r2SCAN+rVV10 run on wurtzite AlN with Gd on 33.3% of the cation sites, (0001) film at -2% biaxial strain, one quasi-random Al32Gd16N48 cell (remark: not checked against measurements) finished: a-axis lattice constant = 3.283 Å, lattice parameter c = 5.341 Å
r2SCAN+rVV10 run on one ruthenium atom on free-standing monolayer 1H-MoS2 with oxygen in place of one sulfur of the upper face, saddle-point geometry for through-sheet diffusion finished: sheet distortion energy (E_dist) = 7.18 eV
LAK + Landauer transport run on hcp Ru(0001) / C49 HfSi2(001) junction, bottom layer named first, 17:4 surface-cell coincidence, residual strain ≤ 1.8%, close-packed rows at 11° to those of the preceding crystal (remark: the same calculation in r2SCAN missed its lab check on sharp joins of pure metals; an idealized interface; may not be converged) finished: resistance-area product = 3.44 fΩ m², mean electron reflectivity seen from the lower Ru = 88.1 %, mean interface reflection probability for electrons from the upper HfSi2 = 51.6 %, area-normalized Landauer conductance = 0.2029 ×10¹⁵ S/m²
PBEsol ΔSCF on HSE06+D3(BJ) geometries run on amorphous HfO2 film on a monolayer of MoS2, O atom (bonded to 1 O at 1.44 Å and 3 Hf at 2.29 to 2.32 Å; 1.4 Å from the defect's centre; 3.2 Å into the amorphous HfO2 from the interface) at an O dangling bond (backed by one Hf) (charge +1; 2.4 Å into the amorphous HfO2 from the interface) in a stack (remark: atoms' shifts narrowly missed their lab check; one small model of the interface; atoms move off their sites) finished: O 1s binding energy shift with respect to the same atom without the defect = 2.94 eV, initial-state part of the defect-induced O 1s BE shift (same atom, with vs. without the defect) = 2.80 eV, contribution of final-state screening to the oxygen 1s XPS shift compared with the same atom without the defect = 0.14 eV
LAK on r2SCAN geometries run on reduced-density amorphous InGaZnO4 (ρ = 4.75 g cm⁻³), In atom (neighbours O at 2.07, 2.09, 2.12, 2.17 and 2.28 Å; nearest metal Zn at 3.08 Å; 7.76 Å from the defect) at an O vacancy (charge +1; the missing O was bonded to 2 In, 1 Ga and 1 Zn; nearest metals Ga at 1.9 Å, Zn at 2.4 Å, In at 2.7 Å, In at 2.8 Å and Zn at 3.4 Å) (remark: a learned potential made the glass; this form is never the stable one in HSE06) finished: s-channel spin population in the atom's projector augmented-wave sphere = 0.002 electrons, p spin population ρ_p inside the atom's PAW sphere = 0.000 electrons, spin-up minus spin-down d occupation in the atom's PAW sphere = 0.000 electrons
rev-vdW-DF2 run on substitutional In at the Ni site 4.0 Å below the Ni/Si-terminated NiSi(111) surface, lattice parameters b < a < c (remark: this method missed its lab check on pure metals; metastable, as a structure with a displaced host atom lies over 1 eV lower) finished: E_sub (In from InH3(g) − 3/2 H2(g), Ni to FM bulk Ni) = 1.44 eV
transition-state theory on rev-vdW-DF2//r2SCAN+rVV10 run on bare Ge(100)-p(2×2), buckled-dimer reconstruction, reaction HfCl4 → HfCl3* + Cl* (dissociative adsorption), periodic surface cell, 1.28 nm² (remark: r2SCAN+rVV10 missed its lab check on barriers) finished: log10 of the rate coefficient in s⁻¹ for crossing the barrier out of the adsorbed state at 100 °C = 10.1, log10 of the rate coefficient in s⁻¹ for crossing the barrier out of the adsorbed state at 200 °C = 10.6, log10 of the rate coefficient in s⁻¹ for crossing the barrier out of the adsorbed state at 300 °C = 11.0, log10 of the rate coefficient in s⁻¹ for crossing the barrier out of the adsorbed state at 400 °C = 11.2
ωB97M-V//ωB97X-D3(BJ) run on gaseous AlH2(OSiH3), name: dihydrido(siloxo)aluminium finished: Al 3p contribution to the orbital occupied by the extra electron at the optimized anion geometry = 67 %, Al 3s contribution to the orbital occupied by the extra electron at the optimized anion geometry = 15 %, H 1s contribution to the orbital occupied by the extra electron at the optimized anion geometry = 7 %, O 2p contribution to the orbital occupied by the extra electron at the optimized anion geometry = 4 %, added-electron orbital character not attributable to occupied free-atom shells (geometry-optimized anion) = 6 %, root-mean-square (RMS) radius of the orbital occupied by the extra electron in the geometry-optimized anion = 2.2 Å
DFT (PBEsol) run on Y/Sb co-substituted anatase TiO2 with 1 Y and 1 Sb on the Ti sublattice per 8 f.u., lowest-energy configuration found, zero stress, space group P1 (remark: not checked against measurements) finished: frequency of the lowest optical mode at Γ in the 24-atom cell without LO-TO splitting = 52 1/cm, highest optic-mode wavenumber at the Brillouin-zone centre (cell of 24 atoms, LO–TO splitting omitted) = 879 1/cm
a collision-limit estimate on r2SCAN-D4//PBE0-D3(BJ) run on the gas-phase reaction Rh(thd)(C2H4)2 → Rh(thd)(C2H4) + C2H4, thd: 2,2,6,6-tetramethyl-3,5-heptanedionato (remark: not checked against measurements) finished: upper-bound log10 k(p→∞) at 200 °C, with k in s⁻¹ = -1.7, upper-bound log10 k(p→∞) at 300 °C, with k in s⁻¹ = 2.0, upper-bound log10 k(p→∞) at 400 °C, with k in s⁻¹ = 4.5
r2SCAN+rVV10 run on a shorted capacitor of wurtzite Al0.75Sc0.25N (0001) between Ta-ended TaN(111) electrodes, 8 cation planes thick, ordered alloy with zigzag chains of the rarer cation, rock-salt TaN strained to fit the film, abrupt single-domain model, at the interface that the polarization points toward (remark: not checked against measurements; an electrode reconstructed) finished: surface density of contacts between the film's Al and the electrode's N = 2.8 per nm², shortest distance from a film aluminum atom to an electrode nitrogen atom = 1.84 Å, mean interfacial bond length between film Al and electrode N = 1.84 Å, surface density of contacts between the film's Al and the electrode's Ta = 25.1 per nm², shortest distance from a film aluminum atom to an electrode tantalum atom = 3.09 Å, mean interfacial bond length between film Al and electrode Ta = 3.23 Å
ωB97M-V//ωB97X-D3(BJ) run on gas-phase oxidative addition of SiH2Cl2 to RhCl(CO) to form RhH(SiHCl2)Cl(CO) (remark: this method missed its lab check on activation energies; a lower saddle may exist) finished: TS enthalpy at 298 K vs. separated reactants (triplet path, step 2 of 2) = 60.1 kJ mol⁻¹